ordered Mg0.2Cd0.8Ag in P4/mmm; PBE; calculated band gap: 0.0 eV
ordered Mg0.5Cd0.5Cl2, nanosheet, +1% uniaxial strain in its plane, at right angles to a shortest lattice vector; HSE06@PBE; calculated band gap: 5.8 eV
CoNi3Ge2Si2 in Pm, -3% uniaxial strain along [010]; PBE; calculated band gap: 0.0 eV
ordered AlSb0.25As0.75 in P-43m, -1.5% uniaxial strain along [001]; PBE; calculated band gap: 0.7 eV
CdZnGa4O8 in F-43m, at 5 GPa; PBEsol+D3; calculated band gap: 2.0 eV
CdCuSSe in P3m1, at 4 GPa; LDA; calculated band gap: 0.0 eV
RuNbO4 in Cmmm, -1.2% uniaxial strain along [010]; PBEsol; calculated band gap: 0.0 eV
ordered Sn0.125Si0.875C in R3m, +4.5% shear strain between [11-20] and [1-100]; GFN1-xTB (tight binding); calculated band gap: 1.6 eV